According to r²SCAN ΔSCF on r²SCAN+rVV10 geometries, a surface Pd atom (bonded to 9 Pd, and to O of the adsorbate; 0.1 Å above the adsorbate-free surface's top heavy atom) beside intact adsorbed EtOH on Pd(111) (clean surface) (surface coverage 0.95 nm⁻²) has a core-level Pd 3d5/2 binding energy (from the Fermi level, calibrated to one measured line) of 334.95 eV, a core-level Pd 3d5/2 binding-energy shift (relative to the substrate's own line) of -0.13 eV, an initial-state part of the Pd 3d5/2 shift (relative to the substrate's own line) of -0.12 eV and a final-state (screening) part of the Pd 3d5/2 shift (relative to the substrate's own line) of -0.01 eV.